compound	space group	theory	remark	result
Ni₂Pd	No. 164	SevenNet-l3i5 (machine-learned potential)	without LO-TO splitting	maximum zone-center phonon frequency (no LO-TO splitting) 279 cm-1
ZrTi₇N₄	No. 38	GFN1-xTB (tight binding)	-	lowest Γ-point phonon frequency excluding acoustic modes (imaginary reported as negative) -125.4 cm-1